Calculated properties

Q: What does r²SCAN+rVV10 give for the reaction Ru(tmm)(CO)3 → C7H5O3Ru* + H* (by C-H scission; Ru(tmm)(CO)3 = tricarbonyl(trimethylenemethane)ruthenium) at a full inhibitor layer of (3-aminopropyl)triethoxysilane (bound by APTES → SiC9H22NO3* + ½ H2; 1.3 per nm²) on pristine Ru(0001) (1.57 nm² cell)?
A: The atoms-in-molecules (AIM) charge of the reacting Ru atom at the transition state is 0.10 e, the atoms-in-molecules (AIM) charge of the reacting C atom at the transition state is -0.34 e and the atoms-in-molecules (AIM) charge of the reacting H atom at the transition state is -0.05 e.

Q: What does r²SCAN+rVV10 give for the reaction RuEt(CO)2* + H2 → RuH(CO)2* + C2H6 on TiN(111), with a full layer of O in the places of the next N, and H on one O in three, carrying the product of O-H* + RuCpEt(CO)2 → O-RuEt(CO)2* + CpH (0.93 nm² cell) (remark: the precursor's own reaction is doubtful)?
A: The atoms-in-molecules (AIM) charge of the reacting Ru atom at the transition state is 1.00 e and the atoms-in-molecules (AIM) charge of the reacting C atom at the transition state is -0.16 e.

Task: estimate the r²SCAN+rVV10 result for the reaction Ru(chd)(CO)3 → Ru(chd)(CO)2* + CO* (Ru(chd)(CO)3 = tricarbonyl(1,3-cyclohexadiene)ruthenium) at a full inhibitor layer of pyridine (bound by pyridine → C5H4N* + ½ H2; 4.7 per nm²), less one molecule per cell, on pristine Cu(111) (1.48 nm² cell) (remark: an unconfirmed saddle; the inhibitors move aside, over an unknown barrier).
Answer: atoms-in-molecules (AIM) charge of the reacting Ru atom at the transition state 0.64 e and atoms-in-molecules (AIM) charge of the reacting C atom at the transition state 0.74 e

Task: estimate the r²SCAN+rVV10 result for the reaction HfCpCl3 → Hf(C5H5)Cl2* + Cl* (HfCpCl3 = trichloro(cyclopentadienyl)hafnium) on disordered RuO2 layer on Ru(0001), with 3.8 OH per nm² (a model of ruthenium's native oxide) (1.57 nm² cell) (remark: an unconfirmed saddle; one patch of a glass that a learned potential made).
Answer: atoms-in-molecules (AIM) charge of the reacting Ru atom at the transition state 1.33 e, atoms-in-molecules (AIM) charge of the reacting O atom at the transition state -1.16 e, atoms-in-molecules (AIM) charge of the reacting Hf atom at the transition state 2.43 e and atoms-in-molecules (AIM) charge of the reacting Cl atom at the transition state -0.62 e

Task: estimate the r²SCAN+rVV10 result for the reaction RuCp2 → Ru(C5H5)* + C5H5* (RuCp2 = bis(cyclopentadienyl)ruthenium) on clean NiSi(010) (Pnma setting, b the shortest axis) (1.13 nm² cell) (remark: a structure isn't fully relaxed; crowded by its periodic images; the slab has a lower form).
Answer: atoms-in-molecules (AIM) charge of the reacting Ru atom at the transition state -0.12 e

Task: estimate the r²SCAN+rVV10 result for the reaction O-H* + RuO4 → O-RuO3(OH)* at a full inhibitor layer of (dimethylamino)dimethyl(octyl)silane (bound by SiMe2(nOct)(NMe2) + H* → SiC10H23* + C2H7N; 2.8 per nm²), less one molecule per cell, on OH-terminated amorphous SiO2 (4.1 OH nm⁻²) (1.45 nm² cell) (remark: an unconfirmed saddle; one patch of a glass that a learned potential made; the reference layer relaxed to a lower form; the slab has a lower form).
Answer: atoms-in-molecules (AIM) charge of the reacting Ru atom at the transition state 2.45 e

Q: What does r²SCAN+rVV10 give for the reaction Ru(acac)(CO)2* + H2 → RuH(CO)2* + Hacac on amorphous WO3 with 4.1 OH per nm² (a model of tungsten's native oxide), carrying the product of O-H* + Ru(acac)2(CO)2 → O-Ru(acac)(CO)2* + Hacac (1.46 nm² cell) (remark: one patch of a glass that a learned potential made; the precursor's own reaction is doubtful)?
A: The atoms-in-molecules (AIM) charge of the reacting Ru atom at the transition state is 1.21 e.

Q: What does r²SCAN+rVV10 give for the reaction O-H* + Ru(EtCp)2 → O-Ru(EtCp)* + EtCpH (Ru(EtCp)2 = bis(ethylcyclopentadienyl)ruthenium) on hydroxylated rutile SnO2(110), with 4.7 terminal OH and 4.7 bridging OH per nm² (1.29 nm² cell) (remark: sensitive to the slab's thickness)?
A: The atoms-in-molecules (AIM) charge of the reacting Ru atom at the transition state is 0.84 e.

Q: What does r²SCAN+rVV10 give for the reaction Ru(Et-chd)* + H2 → Ru(H2)* + Et-chd (with the co-reactant's H-H bond parted) on amorphous Ta2O5 with 4.7 OH per nm², carrying the product of Ru(PhEt)(Et-chd) → RuC8H12* + C8H10* (and then C8H10 leaves to the gas) (1.27 nm² cell) (remark: one patch of a glass that a learned potential made; the precursor's own reaction is doubtful; the slab has a lower form)?
A: The atoms-in-molecules (AIM) charge of the reacting Ru atom at the transition state is 0.79 e.